Computed values

Q: What does WC give for CsCu₂I₃ [Cmcm] (remark: without LO-TO splitting)?
A: The maximum zone-center phonon frequency (no LO-TO splitting) is 168 cm^-1.

Task: estimate the PET-OMat-S+D3(BJ) (machine-learned potential) result for β-Sn₃N₄ (+2% (112̄0) biaxial strain, out-of-plane dimension fixed).
Answer: ΔE vs. the undeformed cell 10.71 meV per atom and average in-plane stress (tensile positive) 4.993 GPa